{"compound": "Ti3Pt3Ge2Si", "space_group": "Imm2", "system": "(100) surface, 4.2 Å film", "method": "WC", "ionisation energy [eV]": 4.0}
{"compound": "beta-ZrBaF₆", "system": "(110)-oriented surface, film 15.8 angstroms in thickness", "method": "HSE06 hybrid DFT", "ionisation energy [eV]": 9.9}
{"compound": "Li2O", "space_group": "Pnma", "system": "(001) surface, 5.8 Å film", "method": "EV93", "ionisation energy [eV]": 3.1}
{"compound": "GaInPSb", "space_group": "Cm", "system": "(010)-oriented surface, film 4.2 angstroms in thickness", "method": "HSE06 hybrid DFT", "ionisation energy [eV]": 5.5}
{"compound": "InAl3As4", "space_group": "P3m1", "system": "(11-20) surface, 6.1 Å film", "method": "HSE06 hybrid DFT", "ionisation energy [eV]": 5.8}
{"compound": "CdSr₂PAs", "space_group": "Cmc2₁", "system": "(110)-oriented surface, film 12.6 angstroms in thickness", "method": "r2SCAN meta-GGA", "ionisation energy [eV]": 2.9}
{"compound": "Ba₃Na₃AsSb₂", "system": "(10-10) thin film, ≈7-Å-thick layer with the outermost Ba substituted by Ca, indices in the ordered crystal's lattice basis", "method": "HSE06 hybrid DFT", "ionisation energy [eV]": 3.8}
{"compound": "barium rhodium bismuth oxide BaRhBiO₆", "space_group": "P312", "system": "(11-20)-oriented surface, film 8.1 angstroms in thickness", "method": "r2SCAN meta-GGA", "ionisation energy [eV]": 6.2}
{"compound": "Li-Ba-Bi compound Li₄BaBi₂", "space_group": "R-3m", "system": "(10-11)-oriented surface, film 12.4 angstroms in thickness", "method": "SCAN+rVV10", "ionisation energy [eV]": 3.3}
{"compound": "MoSTe", "system": "atomically thin sheet", "method": "HSE06 hybrid DFT", "ionisation energy [eV]": 5.6}
{"compound": "InGa3Se3S", "system": "sheet", "method": "optPBE-vdW", "ionisation energy [eV]": 6.1}
{"compound": "PbCs₂F₂Cl₂", "space_group": "I4/mmm", "system": "(100)-oriented surface, film 4.9 angstroms in thickness", "method": "N12-SX", "ionisation energy [eV]": 6.2}